Calculated properties

At the PBEsol level, Ag grain-boundary diffusion in fcc Cu along the Σ5 (210)[001] symmetric tilt boundary (remark: the same calculation in r2SCAN missed its lab check) shows a diffusion barrier of the Ag_CuV_Cu pair along [001] of 1.14 eV, a diffusion barrier of the Ag_CuV_Cu pair along [1-20] of 1.14 eV, a silver interstitial or interstitialcy migration barrier in the [001] direction of 1.34 eV and a silver interstitial or interstitialcy migration barrier in the [1-20] direction of 1.49 eV.